Calculated properties

TaNbCu3Ag3 (space group P4mm) by hybrid DFT (HSE06) -> density of states N(E) averaged over approximately E_F ± 0.2 eV 0.299 states/eV per atom
NbSTe (space group No. 156) by DFT-PBEsol -> density of states N(E) averaged over approximately E_F ± 0.2 eV 0.798 states/eV per atom
Ca3AgIn2 (space group P4/mmm) by DFT-PBEsol (remark: doubtful) -> density of states N(E) averaged over approximately E_F ± 0.2 eV 0.503 states/eV per atom
V4B2SnGe (space group P-6m2) by DFT-PBEsol -> density of states N(E) averaged over approximately E_F ± 0.2 eV 0.675 states/eV per atom, modulus of rigidity (Hill average) 93.56 GPa, VRH-averaged elastic modulus E 237.3 GPa, second-order elastic constant C11 256.9 GPa, second-order elastic constant C12 102.0 GPa, second-order elastic constant C13 139.9 GPa
half-Heusler MgCuSb (space group F-43m) by mBEEF -> density of states N(E) averaged over approximately E_F ± 0.2 eV 0.128 states/eV per atom
NbMoSSe3 (space group P3m1) by r²SCAN+D3(BJ) -> density of states N(E) averaged over approximately E_F ± 0.2 eV 0.495 states/eV per atom
Ta-Au compound TaAu (space group No. 129) by DFT-PBEsol -> density of states N(E) averaged over approximately E_F ± 0.2 eV 0.769 states/eV per atom, average Fermi velocity 5.153 10⁵ m/s
Co-Ag-Al compound Co2AgAl (space group No. 156), +2% uniaxial strain along [1-100], other dimensions held by hybrid DFT (HSE06) -> density of states N(E) averaged over approximately E_F ± 0.2 eV 0.188 states/eV per atom, spin polarisation of the electronic states near the Fermi level 6.26 %, largest local spin magnetic moment μ_spin 2.357 μ_B, total energy per atom referenced to zero strain 3.089 meV atom⁻¹, σ (uniaxial, tension positive) 3.468 GPa
Sc-Ru-In compound Sc4Ru3In (space group No. 123) by r²SCAN+rVV10 -> density of states N(E) averaged over approximately E_F ± 0.2 eV 0.530 states/eV per atom
iridium aluminum germanide Ir5Al4Ge (space group No. 123) by DFT (r2SCAN) (remark: doubtful) -> density of states N(E) averaged over approximately E_F ± 0.2 eV 0.299 states/eV per atom
Pt-Cd-Ag compound Pt6CdAg3 (space group No. 6), +2.25% biaxial strain in the (010) plane by DFT (LDA) -> density of states N(E) averaged over approximately E_F ± 0.2 eV 0.665 states/eV per atom
W-Cr-Fe compound W2Cr3Fe (space group No. 38), on the lattice of W2Cr3Mo by optB88-vdW -> density of states N(E) averaged over approximately E_F ± 0.2 eV 1.042 states/eV per atom, spin polarisation of the electronic states near the Fermi level 32.57 %, largest local spin magnetic moment μ_spin 1.813 μ_B
Ni-Zn compound NiZn3 (space group No. 139), on the lattice of NiAu3 by DFT (LDA) -> density of states N(E) averaged over approximately E_F ± 0.2 eV 0.411 states/eV per atom, average Fermi velocity 7.532 10⁵ m/s, largest local spin magnetic moment μ_spin 0.000 μ_B
Pd-Au-Zn compound PdAu2Zn2 (space group No. 166) by DFT-PBEsol -> density of states N(E) averaged over approximately E_F ± 0.2 eV 0.220 states/eV per atom, modulus of rigidity (Hill average) 40.20 GPa, VRH-averaged elastic modulus E 110.9 GPa, second-order elastic constant C11 247.1 GPa, second-order elastic constant C12 136.9 GPa, second-order elastic constant C13 113.0 GPa
Ca-Pd-Au compound CaPdAu4 (space group No. 216) by DFT (r2SCAN) -> density of states N(E) averaged over approximately E_F ± 0.2 eV 0.205 states/eV per atom
W-V compound W2V3 (space group No. 69) by DFT (LDA) -> density of states N(E) averaged over approximately E_F ± 0.2 eV 1.000 states/eV per atom
AlGaNSb (space group No. 160) by DFT-PBEsol -> density of states N(E) averaged over approximately E_F ± 0.2 eV 0.223 states/eV per atom
Ni-Pt-Cu-Al compound NiPtCuAl (space group No. 47) by AM05 -> density of states N(E) averaged over approximately E_F ± 0.2 eV 0.273 states/eV per atom
hafnium vanadium titanium nitride Hf2VTiN4 (space group No. 25) by mBEEF -> density of states N(E) averaged over approximately E_F ± 0.2 eV 0.280 states/eV per atom, spin polarisation of the electronic states near the Fermi level -19.13 %, largest local spin magnetic moment μ_spin 2.139 μ_B
LiO8 (space group C2) by MS2 -> density of states N(E) averaged over approximately E_F ± 0.2 eV 0.291 states/eV per atom
Sr-Al compound SrAl5 (space group No. 216), on the lattice of SrMg5 by rMS-RPBEl (remark: doubtful) -> density of states N(E) averaged over approximately E_F ± 0.2 eV 0.575 states/eV per atom
Hf2CN (space group P4/nmm) by GAM -> density of states N(E) averaged over approximately E_F ± 0.2 eV 0.191 states/eV per atom
aluminum gallium germanide AlGa2Ge (space group No. 123) by hybrid DFT (HSE06) -> density of states N(E) averaged over approximately E_F ± 0.2 eV 0.382 states/eV per atom
Sn2In2STe4 (space group P-3m1) by LAK -> density of states N(E) averaged over approximately E_F ± 0.2 eV 0.050 states/eV per atom